With PBEsol, we obtain for Nb3Cr2N5 in C2/m (+3.6% biaxial strain in the (100) plane) a density of states within about 0.2 eV of the Fermi level of 0.505 states/eV per atom, a spin polarisation near the Fermi level of 20.09 % and a largest spin moment on one atom of 2.841 μB.
With PBEsol, we obtain for the silver aluminum manganese oxide AgAlMn₂O₆ in P4/mmm (remark: doubtful) a density of states within about 0.2 eV of the Fermi level of 0.192 states/eV per atom and a spin polarisation near the Fermi level of 98.05 %.
With LDA, we obtain for the titanium molybdenum nitride TiMoN₂ in P6̄m2 ((0001) biaxial strain, ε = +0.8%) a density of states within about 0.2 eV of the Fermi level of 0.377 states/eV per atom, a mean Fermi velocity of 2.094 10⁵ m/s, an energy relative to the unstrained cell of 3.111 meV/atom and a mean in-plane stress, positive in tension of 6.244 GPa.
Calculations on ordered W₀.₅Mo₀.₅N in Pmma with PBE yield a density of states within about 0.2 eV of the Fermi level of 0.438 states/eV per atom.
Calculations on the copper tin antimonide CuSnSb₂ in R3m with LDA yield a density of states within about 0.2 eV of the Fermi level of 0.359 states/eV per atom and a mean Fermi velocity of 6.577 10⁵ m/s.
Calculations on NiCu₂Al intermetallic in F4̄3m with PBEsol yield a density of states within about 0.2 eV of the Fermi level of 0.416 states/eV per atom and a mean Fermi velocity of 7.896 10⁵ m/s.
Calculations on Co₂Cu₂Al intermetallic in Imm2 (uniaxial strain ∥ [100]: -1.5%) with optB88-vdW yield a density of states within about 0.2 eV of the Fermi level of 0.657 states/eV per atom, a spin polarisation near the Fermi level of -36.43 % and a largest spin moment on one atom of 1.382 μB.
With LAK, we obtain for ordered In₀.₈Ga₀.₂As₀.₂Sb₀.₈ in R3̄m a density of states within about 0.2 eV of the Fermi level of 0.577 states/eV per atom.
With LDA, we obtain for Ti2AgCu in P4mm (+3.38% shear strain between [001] and [100]) a density of states within about 0.2 eV of the Fermi level of 0.562 states/eV per atom, a mean Fermi velocity of 3.853 10⁵ m/s, an energy relative to the unstrained cell of 5.150 meV/atom and a shear stress of 3.279 GPa.
With PW91, we obtain for Au₃CuSn₄ intermetallic in P2/m ((010) biaxial strain, ε_∥ = -2.4%, ε_⊥ = 0) a density of states within about 0.2 eV of the Fermi level of 0.317 states/eV per atom.
Calculations on the cadmium zinc silicide CdZnSi in P6̄m2 (under an applied pressure of 8 GPa) with PBE+D3(BJ) yield a density of states within about 0.2 eV of the Fermi level of 0.340 states/eV per atom.
With TPSS, we obtain for the vanadium chromium nitride VCr₂N₃ in R32 a density of states within about 0.2 eV of the Fermi level of 0.714 states/eV per atom.
Calculations on VPF in Cmmm with PW91 (remark: not the ground state) yield a density of states within about 0.2 eV of the Fermi level of 0.668 states/eV per atom, a spin polarisation near the Fermi level of 55.86 % and a largest spin moment on one atom of 2.155 μB.
With rSCAN, we obtain for the beryllium silicide Be₂Si in Fm3̄m a density of states within about 0.2 eV of the Fermi level of 0.112 states/eV per atom.
With r²SCAN, we obtain for HfWCSi in R3m ((0001) biaxial strain, ε = -1.6%) a density of states within about 0.2 eV of the Fermi level of 0.369 states/eV per atom, a mean Fermi velocity of 3.904 10⁵ m/s, an energy relative to the unstrained cell of 5.791 meV/atom and a mean in-plane stress, positive in tension of -3.851 GPa.
With PBEsol, we obtain for GdScTe2 in R-3m (+1.6% uniaxial strain along [1-100], other dimensions held) (remark: doubtful) a density of states within about 0.2 eV of the Fermi level of 1.076 states/eV per atom and a spin polarisation near the Fermi level of -47.07 %.